r²SCAN+rVV10 run on (NH4)2Si(NH3)S3·2NH3 (P-1, triclinic) finished: hole effective mass at 24° from [01−1] = 17 m_e, hole effective mass at 15° from [011] = 28 m_e, valence-band hole effective mass at an angle of 8° to a = 38 m_e
r²SCAN run on Na2MgGeO4 (Pc, monoclinic) finished: hole effective mass at 6° from [10−1] = 4.8 m_e, valence-band hole effective mass at an angle of 26° to the reciprocal axis a* = 9.7 m_e, hole eff. mass (b direction) = 15 m_e
r²SCAN+rVV10 run on CsHfCl5 (Immm, orthorhombic) finished: hole eff. mass (b direction) = 1.8 m_e, a-axis hole effective mass = 5.1 m_e, hole effective mass along c = 13 m_e
r²SCAN+U run on FeVF6 (R-3, rhombohedral) finished: ab-plane hole mass = 8.5 m_e, hole effective mass along c = 6.6 m_e
r²SCAN run on Hf2ON2 (P1, triclinic) finished: hole effective mass at 7° from [110] = 1.0 m_e, mh at 19° to the (001) plane normal = 2.2 m_e, hole effective mass at 14° from [1−1−1] = 6.7 m_e
r²SCAN+rVV10 run on Ba2CeMnS5 (Cmc2_1, orthorhombic) finished: hole effective mass along c = 1.5 m_e, a-axis hole effective mass = 4.1 m_e
r²SCAN+rVV10 run on Cs3La2NpS6 (C2/m, monoclinic) finished: a-axis hole effective mass = 21 m_e, hole eff. mass (b direction) = 26 m_e
r²SCAN+rVV10 run on BiSiSe3 (R-3, rhombohedral) finished: ab-plane hole mass = 0.93 m_e, hole effective mass along c = 0.31 m_e
r²SCAN+rVV10 run on Rb3Pm2TmSe6 (C2/m, monoclinic) finished: a-axis hole effective mass = 0.53 m_e, hole eff. mass (b direction) = 0.54 m_e, hole effective mass mh* normal to the (001) plane = 3.3 m_e
r²SCAN+rVV10 run on Mg2CdTeSe2 (Cmc2_1, orthorhombic) finished: a-axis hole effective mass = 0.94 m_e, hole eff. mass (b direction) = 1.9 m_e, hole effective mass along c = 2.1 m_e
r²SCAN+rVV10 run on SrSb2F12 (C2, monoclinic) finished: hole eff. mass (b direction) = 9.6 m_e, valence-band hole effective mass at an angle of 5° to a = 30 m_e
r²SCAN run on Ga2GeO4 (Ama2) finished: hole eff. mass (b direction) = 2.2 m_e, hole effective mass along c = 2.5 m_e, a-axis hole effective mass = 7.3 m_e